DFT results

- SnSi7C8 (space group Cm), N_C (site 8 of 8), 12.5% N substitution: GGA-PBE calculated widest DOS gap near the Fermi level EF 0.907 eV, calculated energy of the lowest unoccupied state relative to the highest occupied state 0.000 eV
- AgGaSbCl (space group R3m): rSCAN (remark: doubtful: it includes the strain energy of another functional's geometry) E_form -0.4 eV/atom
- CeCo2Si2(100) surface (space group I4/mmm), 5.8-Å-thick slab: GGA-PBEsol average nearest-neighbor distance ⟨dNN⟩ 2.365 Å, film thickness measured between the outermost atomic centers 4.020 Å, smallest interatomic separation 2.163 Å
- GeSi5N8 (space group I-4): GGA-PBE calculated widest DOS gap near the Fermi level EF 3.775 eV, calculated energy of the lowest unoccupied state relative to the highest occupied state 3.775 eV
- ZrSnTe4 (space group C2/m): vdW-DF (remark: doubtful: it includes the strain energy of another functional's geometry) E_form -0.5 eV/atom
- MnFeP2Te6 (space group R3), sheet, 2-layer stack: rVV10 magnetization M 0.3 μB/atom
- NiAgIn(11-20) surface (space group P3m1), 4.4-Å-thick slab: r²SCAN electronic density of states near the Fermi level (within about 0.2 eV) 0.607 states/eV per atom
- indium, (111) film, ca. 9 Å thick, outermost indium exchanged for tantalum: GGA-PBEsol calculated bandgap 0.0 eV